First-principles data

Pd3Ni3Ag2Sn4 (space group P2/m, #10), neutral V_Pd (11-fold site), 24-site supercell by optB88-vdW → DOS near EF (about ±0.4 eV) 0.413 states/eV per atom
VMo2(010) surface (space group Cmcm, #63), thickness t = 19.5 Å by vdW-DF2 → work function Φ 4.76 eV